DFT results

Crystal, Symmetry, Theory, Volume [Å³/atom]
orthorhombic HfBa3Se5, #62, DFT (r2SCAN), 34.1
trigonal ScGe3As5, #156, r2SCAN+rVV10, 22.5
orthorhombic Ta2EuS6, #60, DFT (r2SCAN), 22.1
tetragonal NbBiSrO5, #123, DFT (r2SCAN), 16.1